DFT results

Q: What does r²SCAN give for InGa3 (P63/mmc)?
A: The absorption of a small sphere in water (400 to 700 nm) is 1.9 μm²/μm³ and the absorption of a small sphere in water (700 to 1350 nm) is 0.56 μm²/μm³.